[PBEsol] α-cristobalite SiO2(101) surface with 4.9 single silanol groups per nm², band of the O-H stretch of weakly hydrogen-bonded OH bonded to Si (the lower in wavenumber of 2 such; 3 modes per cell) at the reacting site before the step O-SiMe3* + WF6 → O-WF5* + SiMe3F (earlier: SiMe3(NMe2) binds at O-H and loses NMe2 as HNMe2), 1.6 nm² surface cell (remark: not checked against measurements): per-cell infrared absorption intensity for light polarized normal to the surface = 39 km/mol
[PBEsol] a-Si3N4 with NH2 and NH surface densities of 4.3 and 4.3 nm⁻², band of the rock of CH3 bonded to N (the 4th highest in wavenumber of 4 such; 5 modes per cell) at the reacting site after the step N-H* + Hf(NMe2)4 → N-Hf(NMe2)3* + HNMe2, 1.2 nm² surface cell (remark: not checked against measurements; one small patch, and a learned potential made the glass; the product may have lower forms; rough, from few k-points): infrared intensity per cell, sum of the two in-plane polarizations = 510 km/mol